First-principles data

crystal  case  theory  remark  transition level above valence band of 4H-SiC (+1/0) [eV]  transition level below conduction band of 4H-SiC (+1/0) [eV]  transition level above valence band of amorphous SiO2 (+1/0) [eV]  transition level below conduction band of amorphous SiO2 (+1/0) [eV]  transition level above valence band of 4H-SiC (0/-1) [eV]  transition level below conduction band of 4H-SiC (0/-1) [eV]
a Si vacancy near the interface of SiO2 on the polar faces of 4H-SiC  6.4 Å into the 4H-SiC from interface 2, the C face, (000-1), of 4H-SiC against SiO2, at a site bonded to 4 C  HSE06  one site in one model; a metastable level; the defect moves or rebonds away from this site; a broken-symmetry spin state; this method missed its lab check  2.11  1.03  4.56  2.92  2.09  1.05